Computed values

Calculations on SiH3 on the (0001) surface of ruthenium with r2SCAN+rVV10//rev-vdW-DF2 (remark: the same calculation in rev-vdW-DF2 missed its lab check) yield a reaction energy of formation from gaseous SiH4 and gaseous H2 of -2.98 eV. Calculations on CCHC on N-precovered Rh(111) (4.0 N/nm²) (1.01 nm² cell) with r2SCAN+rVV10//rev-vdW-DF2 (remark: the same calculation in rev-vdW-DF2 missed its lab check on clean surfaces; the slab's lower magnetic state isn't used) yield a reaction energy of formation from gaseous CH4 and gaseous H2 of 4.75 eV and a change in E_ads with respect to the pristine surface (positive = less strongly bound) of 0.60 eV. Calculations on the ring species cyclo[CCCH2CCHCHCHCH] adsorbed on Si-terminated PtSi(011), axes ordered b < a < c with rev-vdW-DF2 (remark: this method missed its lab check) yield a reaction energy of formation from gaseous CH4 and gaseous H2 of 10.03 eV. Calculations on Ta(HN(CH3)2)(N(CH3)2)2(NH2) adsorbed on N-terminated ε-TaN(10-11) with RPBE//rev-vdW-DF2 (remark: the same calculation in rev-vdW-DF2 missed its lab check) yield a formation energy relative to Ta(s), CH4(g), NH3(g) and H2(g) of 4.99 eV. Calculations on the CH2CH2CHCHCH ring adsorbed on Al/Co-terminated CoAl(110) with r2SCAN+rVV10//rev-vdW-DF2 (remark: the same calculation in rev-vdW-DF2 missed its lab check; the slab's lower magnetic state isn't used) yield a reaction energy of formation from gaseous CH4 and gaseous H2 of 4.45 eV. With RPBE//rev-vdW-DF2, we obtain for SiH3SiH2 on the (111) surface of molybdenum (remark: the same calculation in rev-vdW-DF2 missed its lab check; some starts fell apart, so it may be short-lived) a reaction energy of formation from gaseous SiH4 and gaseous H2 of -2.09 eV. Calculations on an interstitial O2 molecule in 1:4:1 amorphous In-Ga-Zn oxide (ratio In:Ga:Zn) (at a site beside a void where it rests at charge 0 as a triplet O2 molecule, with O bonded to no metal, and O bonded to no metal, Fermi level at the conduction band minimum, against O2 gas) with HSE06 (remark: a learned potential made the glass; not checked against measurements, and a related check on crystals missed; without dispersion; one site in one model) yield an E_f (q = 0) of 0.56 eV, an E_f (q = -1) of 0.46 eV and an E_f (q = -2) of -0.15 eV. With optB88-vdW//rev-vdW-DF2, we obtain for CH2CCCHCHC* on Al/Ir-terminated IrAl(110) (remark: the same calculation in rev-vdW-DF2 missed its lab check) a reaction energy of formation from gaseous CH4 and gaseous H2 of 7.21 eV. Calculations on near-interface O vacancy in Al2O3/Si(001) (4.3 Å into the amorphous Al2O3 from interface 1, the upper (001) face of Si against Al2O3, at a site bonded to 3 Al, Fermi level at the VBM of Si, against O2 molecules) with HISS (remark: one site in one model; includes a wider rearrangement of the stack; not converged with the cell's size; a lower structure may be missing; not checked against measurements) yield an E_f (q = +2) of 3.34 eV. Calculations on the molecular N2 interstitial defect in amorphous InZnO (In/Zn = 1/1) (at a site beside a void where it rests at charge 0 as an N2 molecule, with N bonded to Zn at 2.36 Å, and N bonded to Zn at 2.37 Å, Fermi level at the conduction band minimum, against N2 gas) with DD-PBE0 (remark: a learned potential made the glass; not checked against measurements; without dispersion; one site in one model) yield an E_f (q = 0) of 2.19 eV. Calculations on oxygen vacancy (V_O) in amorphous indium gallium zinc oxide with In:Ga:Zn = 3:2:1 (mean over sites, Fermi level at the conduction band minimum, against ½O2) with DD-PBE0 (remark: a learned potential made the glass; not checked against measurements) yield an E_f (q = +2) of 3.78 eV. With rev-vdW-DF2, we obtain for the cyclic adsorbate CH(SiH2)CHCHCHCH on the Si termination of TiSi(210) (lattice constants a > c > b) (remark: this method missed its lab check) an E_form (ref. SiH4(g), CH4(g), H2(g)) of 4.51 eV. With RPBE//rev-vdW-DF2, we obtain for AlFI adsorbate on Al3Ti(110), Al-terminated (remark: the same calculation in rev-vdW-DF2 missed its lab check) a formation energy relative to Al(s), HF(g), HI(g) and H2(g) of -3.10 eV. With RPBE//rev-vdW-DF2, we obtain for surface-bound CHCHCHCC on aluminum-terminated θ-CuAl2(001) (remark: the same calculation in rev-vdW-DF2 missed its lab check) a reaction energy of formation from gaseous CH4 and gaseous H2 of 7.73 eV. Calculations on Ti(cyclo[CCHCHCHCHCH]) adsorbed on Si-terminated C54-TiSi2(111) with RPBE//rev-vdW-DF2 (remark: the same calculation in rev-vdW-DF2 missed its lab check) yield a formation energy relative to Ti(s), CH4(g) and H2(g) of 6.55 eV. With HISS, we obtain for F interstitial in amorphous InGaZnO4 (cooling rate 270 K/ps) (at a site where it rests at charge -1 as a fluoride ion, with F bonded to Zn at 2.02 Å, Zn at 2.16 Å, In at 2.22 Å, Fermi level at the conduction band minimum, against ½F2) (remark: a learned potential made the glass; not checked against measurements; one site in one model) an E_f (q = -1) of -3.62 eV.